DFT results

| Crystal | Symmetry | Case | Functional | Remark | Result |
|---|---|---|---|---|---|
| SbTiNbO6 | P-1 | - | DFT (LDA) | - | computed width of the largest electronic gap close to EF 2.554 eV; computed highest occupied to lowest unoccupied eigenvalue gap 2.554 eV |
| Al₃Ag | Pm3̄m, No. 221 | - | EAM (force field) | - | volume per atom 16.7 Å³/atom |
| HfTiSi₂ | Pmn2₁, No. 31 | - | DFT-PBE | doubtful: it includes the strain energy of another functional's geometry | ΔHf -0.78 eV atom⁻¹ |
| Mg₂ZnO₃ | P3̄m1, No. 164 | (101̄0) surface, 7.8 Å thick film | DFT-HSE06 | - | ionization potential 4.97 eV |